Cu3NbSe3Te (space group R3m) was studied in DFT (PBEsol), where its volume equals 23 Å³ per atom.
N1 Ta1 Ti1 (space group P4/nmm) was studied in LAK, where its volume equals 13 Å³ per atom.